Formula; Space group; Functional; Result
RbAlCl4; Pnma; G₀W₀@r2SCAN, before the exciton; calculated QP gap Eg (G₀W₀, no e–h interaction) 8.85 eV
Br2 Pb1 Te1 Tl2; P3m1, #156; r²SCAN; E_hull (compound itself excluded from the hull) 21 meV/atom